Simulation summary

Task: estimate the PBEsol on r²SCAN+rVV10 geometries result for anatase TiO2 with 1 Al for Ti and 1 Sb for Ti in 8 formula units (lowest arrangement found, stress-free, space group P-42m, the ideal anatase cell's axes a ≤ b) (remark: not checked against measurements).
Answer: average BEC of Ti along a 6.41 e, ⟨Z*bb⟩ of Ti 6.41 e, average c-axis Born charge of titanium 5.22 e, average BEC of Al along a 3.27 e, ⟨Z*bb⟩ of Al 3.27 e and average c-axis Born charge of aluminum 3.66 e

Q: What does rev-vdW-DF2//r²SCAN+rVV10 give for the etch step (*Si)2(*SiCl)SiCl → the surface without it + SiCl2(g) (SiCl2 leaving, with its neighbour's Cl) on Si(100)-(2×1), with one Cl on each dimer atom (1.18 nm² cell) (remark: r2SCAN+rVV10 missed its lab check on barriers; for the first to leave a perfect terrace)?
A: The kinetic barrier is 4.43 eV and the transition-state energy relative to the adsorbed products is 0.13 eV.

Task: estimate the r²SCAN ΔSCF on r²SCAN+rVV10 geometries result for an N atom (in C9H24HfN3; bonded to 2 C and Hf; one of 2 alike) of the adsorbed product of the step O-H* + Hf(NEtMe)4 → O-Hf(NEtMe)3* + HNEtMe on hydroxylated monoclinic HfO2(001), with 7.6 bridging OH per nm² (coverage 0.95 per nm²) (remark: not checked against measurements; the product may have lower forms).
Answer: EB(N 1s) − EB(N 1s of N bonded to 2 C and one Hf in gaseous TEMAH) -0.45 eV, ΔBE_initial-state(N 1s) vs. N bonded to 2 C and Hf in Hf(NEtMe)4(g) 0.37 eV and final-state term ΔE_final of the N 1s binding-energy shift from N with 2 C and one Hf as nearest neighbours in Hf(NEtMe)4 vapour -0.82 eV

Q: What does ωB97M-V//ωB97X-D3(BJ) give for the gas-phase conversion of MoO₂Cl₂ to MoO₂(NH₂NH)Cl via protonolysis by N₂H₄ with release of HCl?
A: The ratio of the Eckart tunneling-corrected to the uncorrected rate constant for the highest TS at 100 °C is 1, the ratio of the Eckart tunneling-corrected to the uncorrected rate constant for the highest TS at 200 °C is 1, the ratio of the Eckart tunneling-corrected to the uncorrected rate constant for the highest TS at 300 °C is 1 and the ratio of the Eckart tunneling-corrected to the uncorrected rate constant for the highest TS at 400 °C is 1.

Q: What does PBEsol give for a cluster of 2 Bi atoms on a 1L h-BN sheet (lowest form found, unreacted with the surface) (remark: the same calculation in r2SCAN+rVV10 missed its lab check)?
A: The cluster binding energy per atom vs. separated adatoms on the surface (positive = bound) is 1.54 eV, the adatom detachment energy (one atom, final state an isolated adatom) is 3.08 eV and the binding energy per atom relative to free atoms (positive = bound) is 1.59 eV.

Task: estimate the optB88-vdW//rev-vdW-DF2 result for CH₃C(CH₃)O on the (110) surface of tungsten (remark: the same calculation in rev-vdW-DF2 missed its lab check on binding energies).
Answer: Gibbs adsorption energy within the harmonic approximation at 200 °C and 10 Pa -0.59 eV, Gibbs adsorption energy within the harmonic approximation at 300 °C and 10 Pa -0.31 eV and Gibbs adsorption energy within the harmonic approximation at 400 °C and 10 Pa -0.02 eV

Task: estimate the r²SCAN result for interstitial O atom in the vicinity of the a-Al₂O₃/a-InGa₃Zn₂O₈ interface (1.2 Å into the amorphous Al2O3 from interface 2, bonded to 1 Ga + 1 O + 1 Zn at charge +2, bonded to 2 Al + 1 Zn at charge -2) (remark: one site in one model; the glass itself may hold the carrier; includes a wider rearrangement of the stack; not converged with the cell's size; the same calculation in HSE06 missed its lab check).
Answer: Et − Ev (0/-2), a-InGa₃Zn₂O₈ 1.24 eV

Task: estimate the ωB97M-V//r²SCAN+rVV10 result for Al(NMe2)3 adsorbed on bare α-Al2O3(0001) (coverage 0.73 per nm², intact) (remark: not checked against measurements; partly dissociated, with a bond stretched by over 18%; counts from the monomer, though the vapour can be largely dimers).
Answer: adsorbate binding energy Eb (more negative = stronger binding) -6.66 eV

Task: estimate the r²SCAN+rVV10 result for a free-standing (101) film of 4 cation layers cut from anatase (I41/amd) TiO2 (2×1 cell, with 1 NH3 taken up on each face per 39 Å² cell) (remark: not checked against measurements; these methods wrongly put other TiO2 phases below rutile).
Answer: energy with respect to bulk rutile (P42/mnm) and gas-phase NH₃ at 0 K 100.4 meV per cation and parent-crystal energy referenced to the bulk P42/mnm rutile phase -4.3 meV per cation

Q: What does transition-state theory on rev-vdW-DF2//r²SCAN+rVV10 give for the reaction N-H* + MoO2Cl2 → N-MoO2Cl* + HCl at a full inhibitor layer of acetic acid (bound by AcOH + NH2* → C2H3O2* + NH3; 4.3 per nm²), less one molecule per cell, on amorphous Si₃N₄ surface with 4.3 NH₂ nm⁻² and 4.3 NH nm⁻² (1.16 nm² cell, gas at 10 Pa) (remark: not checked against measurements; its edge-sharing tetrahedra may be unusually reactive; one patch of a glass that a learned potential made; the slab has a lower form; with estimated vibrations)?
A: The Arrhenius activation energy at 400 °C, relative to the adsorbed state is 1.14 eV, the log10 k_fwd (k_fwd in s⁻¹, adsorbed reactant) at 400 °C is 4.7, the log10 of the back-reaction rate constant in s⁻¹ at 400 °C is 10.2, the Arrhenius activation energy for desorption of the gaseous product at 400 °C is 0.33 eV, the 400 °C desorption rate constant of the gaseous product, as log10(k/s⁻¹) is 12.9 and the log10 of the probability of reaction per gas-surface collision at 400 °C is -5.1.

Q: What does HSE06 give for HfO₂:Zr in the polar orthorhombic phase at 25% cation substitution, the dopants filling adjacent (100) cation planes in turn (stress-free, Hf24Zr8O64 cell, single domain, axis 1 the long one and 3 along the polarization as counted from fluorite) (remark: not checked against measurements)?
A: The piezoelectric strain coefficient d33 is -1.7 pm/V, the piezoelectric strain coefficient d31 is -3.8 pm/V, the piezoelectric strain coefficient d32 is -1.7 pm/V, the piezoelectric strain coefficient d15 is -3.4 pm/V, the piezoelectric strain coefficient d24 is 5.8 pm/V and the thin-film piezoelectric coefficient d33,f along c, substrate-clamped is -3.22 pm/V.

Q: What does r²SCAN give for Zn and Mo co-doped wurtzite AlN (6.25% and 2.08% of cation sites, respectively) (stress-free, one quasi-random Al44Zn3MoN48 cell, single domain) (remark: not checked against measurements)?
A: The stiffness matrix element C11 is 386 GPa, the stiffness matrix element C12 is 137 GPa, the stiffness matrix element C13 is 105 GPa, the stiffness matrix element C33 is 350 GPa and the stiffness matrix element C44 is 113 GPa.

Q: What does LDA give for perovskite BaZrO3 ((001) film at +3% biaxial strain, space group Ima2, pseudocubic axes a ≤ b, single domain at 0 K and fixed strain) (remark: not checked against measurements; functionals disagree on how polar it is; the cell is polar, so this may be a frozen ferroelectric's response; its symmetry isn't settled)?
A: The smallest principal value of the zero-frequency dielectric tensor is 36.9, the middle eigenvalue of the static dielectric tensor is 160 and the maximum principal static relative permittivity is 361.

Q: What does rev-vdW-DF2 give for the reaction Ti(cyclo[CCHCHCHCH])(N(CH3)2)3* → Ti(N(CH3)2)3* + cyclo[CCHCHCHCH]* on Si-terminated TiSi(210) (axes b < c < a)?
A: The Ti-C bond length in the transition state (breaking bond) is 3.54 Å, the TS imaginary mode frequency with a frozen slab (absolute value) is 36 cm-1, the Bader charge on the adsorbate in the transition state (net) is -1.06 e and the ΔZPE‡ (forward) is 0.02 eV.

Q: What does r²SCAN with semicore states give for a Ga atom (bonded to 4 O at 1.85 to 1.88 Å) in amorphous multicomponent oxide with In, Ga and Zn cations in a mole ratio of 1:3:6 (defect-free, quenched sample 3) (remark: such values missed their lab check; a learned potential made the glass)?
A: The ⁷¹Ga C_Q is 19.9 MHz.

Task: estimate the r²SCAN result for an H atom (neighbours Ga at 1.72 Å (which has 3 O), Zn at 1.77 Å (3 O); nearest O at 2.84 and 2.98 Å) at an O vacancy holding one H (charge +1; as H on metal; the missing O was bonded to 2 Ga and 1 Zn; nearest metals Ga at 1.9 Å, Zn at 1.9 Å, Ga at 2.4 Å, Ga at 3.7 Å and Zn at 3.9 Å) in amorphous multicomponent oxide with In, Ga and Zn cations in a mole ratio of 1:3:2 (remark: such values missed their lab check, which had only other elements; a learned potential made the glass).
Answer: ²H quadrupole coupling constant C_Q 0.062 MHz and asymmetry parameter of the nuclear quadrupole interaction 0.33

Q: What does rev-vdW-DF2 give for the reaction MoO2NCl* → MoO2Cl* + N* on Mo/N-terminated β-Mo2N(001) (remark: this method puts whole depositions too far uphill)?
A: The ΔEr (each adsorbed species calculated separately) is -0.34 eV.

Q: What does LAK on r²SCAN geometries give for an O atom (bonded to 1 In and 3 Zn; 3.43 Å from the defect) at interstitial H (charge -1; as a hydroxyl; nearest metals Zn at 2.3 Å, Zn at 2.6 Å, Zn at 2.6 Å, In at 2.7 Å and Zn at 2.9 Å) in non-crystalline InGaZnO₄ formed by cooling at 3 kelvin per picosecond (remark: such values missed their lab check; a learned potential made the glass; metals trap two of the electrons, and in HSE06 such forms are almost never as stable as charge +1; includes a lasting rearrangement of the glass)?
A: The ¹⁷O C_Q is 3.00 MHz.

Task: estimate the ωB97X-D3(BJ) result for the gas-phase abstraction Ru(EtCp)2 + CH3 → Ru(cyclo[C(CHCH3)CHCHCHCH])(EtCp) + CH4.
Answer: Δ‡S at 298 K and 1 bar (doublet PES, referenced to separated reactants) -138.3 J/(mol K) and ΔZPE‡ (doublet, relative to separated reactants) -2.7 kJ/mol

Task: estimate the RPBE//r²SCAN+rVV10 result for the removal of one surface atom as AlCl3(g) on Cl/RuAl(110) with 16.0 Cl atoms nm⁻² adsorbed on the originally clean surface (1.00 nm² cell) (remark: not checked against measurements; a rebuilt layer, which a real surface needn't reach; an upper bound; r2SCAN+rVV10's magnetism here may be an artefact).
Answer: ΔE_removal at the most favorable site found, with any ligands drawn from the surface -0.29 eV

Task: estimate the rev-vdW-DF2 result for Ta in place of one Rh atom 2.3 Å below the Al/Rh-terminated RhAl(110) surface.
Answer: z(Ta) − z(top atoms of clean surface) -1.81 Å, deviation of the tantalum atom from the regular lattice position 0.44 Å, shortest Ta–Rh distance 2.51 Å, shortest Ta–Al distance 2.73 Å, partial charge on Ta from Bader analysis 0.60 e and largest atomic displacement in the host lattice 0.48 Å

Q: What does PW6B95-D3(BJ)//ωB97X-D3(BJ) give for the vapor-phase conversion of BBr₃ and SiH₂Cl₂ into BBr₂Cl and SiH₂BrCl by exchange of ligands (remark: not checked against measurements)?
A: The H(products) − H(reactants) at 298 K is -6.2 kJ/mol.

Q: What does r²SCAN-D4//ωB97X-D3(BJ) give for the gas-phase conversion of CrO₂Cl₂ to CrO₂(HCOO)Cl via protonolysis by HCOOH with release of HCl (remark: the same calculation in ωB97M-V missed its lab check on transition metals' reaction enthalpies)?
A: The H(products) − H(reactants) at 298 K is 34.2 kJ/mol.

Q: What does rev-vdW-DF2 give for gaseous ZrC14H33NO4, the monomer of Zr2(dmap)2(OiPr)6 (from the crystal with space group P-1, 2 formula units per primitive cell, an ordered model of a disordered crystal)?
A: The permanent dipole moment is 1.99 D.